Computed values

Formula	System	Functional	Remark	Result
clean Si(001)-(2×1) apart from the reaction site	reaction BH2* → BH* + H* (decomposition of an adsorbed fragment; the group's H moves to a surface Si atom that is three or more bonds from its site, and its B atom bonds to a surface Si atom that is two bonds from its site) at the two atoms of one dimer (Si-BH2 and Ge-H), cell cross-section 2.36 nm² parallel to the surface	r²SCAN+rVV10	the starting surface may have a lower form	difference in zero-point energy between products and reactants (products minus reactants) -0.01 eV
ZnCl2(100) (δ polymorph)	reaction Zn(OCH3)* + Cl* + CH3OH(g) → Zn(OCH3)2* + HCl(g) at a top Zn atom (originally bonded to 4 Cl), simulation cell with a 1.82 nm² cross-section parallel to the surface	r²SCAN+rVV10	not checked against measurements	reaction energy for uptake of the ligand 0.60 eV